Formula & Case & Method & Remark & in-plane normal stress of the equally strained bulk along the 3.25 Å lattice vector (positive in tension) [GPa] & yy component of the bulk stress tensor at equal strain (x along the 3.25 Å cell vector, z along the film normal, positive for tension) [GPa] & Absolute in-plane shear stress of the equally strained bulk along the 3.25 Å lattice vector [GPa] & Diagonal component of the surface stress tensor along the 3.25 Å cell edge (tension positive) [N/m] & Transverse surface stress (90° to the 3.25 Å cell axis, tensile > 0) [N/m] & Absolute in-plane shear surface stress parallel to the 3.25 Å cell edge [N/m] \\
\hline
a free-standing (10-10) film of 6 cation layers cut from wurtzite (P63mc) GaN & at +2% biaxial strain, bare & r²SCAN+rVV10 & not checked against measurements & 6.98 & 8.43 & 0.02 & -2.29 & -6.48 & 0.00 \\